Computed values

r2SCAN with a full core hole run on In-Ga-Zn oxide (amorphous, 2:1:2 metal atomic ratio), O atom (neighbours Ga at 1.82 Å (which has 4 O), Ga at 1.87 Å (4 O), Zn at 2.01 Å (5 O)), defect-free, quenched sample 5, 1 eV broadening, energy scale calibrated to ZnO's measured peak (remark: not checked against measurements; a learned potential made the glass) finished: O K-edge absorption cross section at the 1st of 3 peaks = 1.38 Mb, absolute height of the 2nd of 3 peaks in the oxygen K-edge absorption spectrum = 0.46 Mb, O K-edge XAS peak height (absolute cross section, 3rd of 3 peaks) = 0.42 Mb
r2SCAN run on halite-type GaN with iron replacing 4.17% of the host cations, stress-free, one quasi-random Ga46Fe2N48 cell (remark: the same calculation in r2SCAN+rVV10 missed its lab check) finished: energy difference from the wurtzite phase, E − E_wurtzite = 914.0 meV per formula unit
binary-encounter-Bethe (BEB) theory on G0W0 levels//ωB97X-D3(BJ) run on gaseous GaMe(NCO), name: (isocyanato)(methyl)gallium (remark: not checked against measurements) finished: electron energy at the ionization cross section maximum = 82 eV
DD-PBE0 on HSE06 geometries run on alpha-Al2O3 (space group R-3c), Cr on Al's site, charge +2, spin 1/2, about C1 symmetry, nucleus: O with 1 Cr at 1.68 Å and 3 Al at 1.99 to 2.23 Å, 1.68 Å from the atom with the most spin (remark: the sign means little, as η is near 1) finished: ¹⁷O quadrupolar coupling constant CQ = 1.65 MHz
r2SCAN run on SiO₂ on fully strained Si₀.₇₅Ge₀.₂₅(001) (a∥ = a_Si), Si dangling bond (backed by two Si and one Ge, a centre of the Pb family) with added OH near the interface, 0.9 Å into the Si0.75Ge0.25 from interface 1 (remark: one site in one model; the site was built around H, so may be tight; a lower structure may be missing; includes a wider rearrangement of the stack; not checked against measurements) finished: passivation reaction energy (negative = exothermic) with O₂ and H₂ molecules as reservoirs, EF at mid-gap of Si₀.₇₅Ge₀.₂₅ = -4.55 eV, defect passivation reaction energy from H₂O evolving 1/2 H₂, exothermic negative, EF at midgap of Si₀.₇₅Ge₀.₂₅ = -2.07 eV
HISS run on 4H-SiC (space group P6₃mc, no. 186), pair made of a missing Si atom and a Mg substitutional on Si, on the quasi-cubic site of Si and the quasi-cubic site of Si, net spin 0 μB at charge 0 and 1 μB at charge -1, in a metastable form at charge -1 (remark: the same atoms are lower as another defect; the spin is unsure; may be a broken-symmetry spin state; such values missed their lab check) finished: emission FWHM at 0 K for electron capture in charge state 0 = 0.42 eV, emission FWHM at 0 K for hole capture in charge state -1 = 0.45 eV
r2SCAN+rVV10 run on polar orthorhombic (Pca21) Hf₀.₅Zr₀.₅O₂ with Sc on 12.5% of the cation sites and compensating vacancies on 3.12% of the O sites, (111) film at +2% biaxial strain, one quasi-random Hf14Zr14Sc4O62 cell, uniform polarization reversal with oxygen crossing the cation planes, through Pbcm (remark: this method missed its lab check; the polar phase is strongly distorted; real films switch at far lower fields) finished: Ec (intrinsic, max. path slope, forward) = 22.4 MV/cm, intrinsic coercive field from max. dE/dP along the path, backward switching = 15.4 MV/cm
rev-vdW-DF2 run on bare Pt(111), ordered monolayer of the phosphonic acid C4H11O3P (R-PO(OH)2 → RPO3* + H2, R = butyl), 5 molecules per nm², 1 per cell finished: no. of gauche bonds in tails = 0 per cell, average number of bonds between adsorbate and surface, Nb = 3 per molecule, mean O_ads–Pt_surf bond length = 2.07 Å
r2SCAN+rVV10 run on Zn_5 cluster adsorbed on Ir(111), lowest form found, unreacted with the surface (remark: this method missed its lab check) finished: island binding energy per atom with respect to well-separated adatoms (> 0 if bound) = 0.17 eV, energy per atom relative to the bulk metal = -0.55 eV, per-atom atomisation energy of the adsorbed cluster into gas-phase atoms, leaving the clean slab = 2.24 eV, fragmentation energy, N → 3 + 2 atoms, both fragments adsorbed = 0.41 eV
rev-vdW-DF2 on r2SCAN+rVV10 geometries run on GeS₂ in the amorphous state, reaction S-S + HCl → S-Cl + H-S of one molecule with one S-S bond, at one 2.06 Å bond picked for a low transition state, with the attacked S bonded to 1 S and 1 Ge, and the leaving S to 2 S at an angle of 107° to the bond (remark: the same calculation in r2SCAN+rVV10 missed its lab check on reaction energies; a learned potential made the glass) finished: ΔrE relative to the infinitely separated molecule and glass, negative if exoergic = 0.81 eV
PBEsol on r2SCAN+rVV10 geometries run on Be-substituted rocksalt ZnO (4 Be_Zn per 16-f.u. cell), one quasi-random cell, stress-free, space group P1, pseudocubic axes a ≤ b ≤ c (remark: this method missed its lab check; the rock-salt cell is probably only metastable; the rock-salt cell is far from its ideal form; functionals give different forms of the rock-salt cell) finished: ε∞ along a = 4.64, ion-clamped dielectric constant along b = 4.65, c-axis electronic dielectric constant = 4.66
PBEsol run on cubic GaSb, Co substitutional on Ga, charge -1, 3 unpaired electrons (remark: the host's gap nearly or wholly closes in this functional) finished: minimum principal value of the onsite force-constant tensor Φii of the cobalt atom = 9.5 eV/Å², intermediate principal on-site spring constant k_mid of cobalt = 9.8 eV/Å², on-site IFC of Co (stiffest axis) = 9.8 eV/Å²
ωB97M-V/SMD//B3LYP-D4 with no outer waters run on [Co(C₂H₄NO₂)(H₂O)₄]²⁺ + C₂H₄NO₂⁻ = [Co(C₂H₄NO₂)₂(H₂O)₂]⁺ + 2 H₂O (aqueous), ligand, in any protonation state: glycinate (remark: this method missed its lab check; the method's mean absolute error on like measurements is 9.3 log units) finished: log10 of the stability constant at 25 °C = 24.1, ΔG°_rxn(25 °C) = -137.4 kJ/mol
G0W0@ωB97X-D3(BJ)//ωB97X-D3(BJ) run on gaseous SiMe2(NH2)2, name: diaminodimethylsilane finished: binding energy of the occupied level numbered 7 from the HOMO, degenerate sets counted once = 14.3 eV, binding energy of the occupied level numbered 8 from the HOMO, degenerate sets counted once = 14.5 eV, binding energy of the occupied level numbered 9 from the HOMO, degenerate sets counted once = 16.5 eV, binding energy of the occupied level numbered 10 from the HOMO, degenerate sets counted once = 17.1 eV
r2SCAN on HSE06 geometries run on monoclinic HfO₂ (space group P2₁/c, no. 14), pair made of a Zr substitutional on Hf and a S substitutional on O, charge -1, spin 1/2, on the O site with 3 Hf at a mean 2.08 Å, about C1 symmetry, nucleus: Hf with 6 O at 2.04 to 2.34 Å and 1 S at 2.37 Å, 4.47 Å from the atom with the most spin (remark: hardly checked against measurements for such a metal; the isotropic part lacks core polarization) finished: Hf-177 isotropic HFCC = 7.68 MHz, ¹⁷⁷Hf anisotropic hyperfine parameter b (A∥ = a + 2b) = 0.41 MHz
r2SCAN run on Mo (space group Im3̄m, no. 229), brittle cleavage parallel to the (210) crystallographic plane, with a stepped cut in a cell of 3.15 × 14.09 Å (remark: not checked against measurements; r2SCAN probably overstates the clean faces' magnetism) finished: work of cleavage into two relaxed surfaces with the energetically most favourable structure found at the r2SCAN level = 6.67 J/m2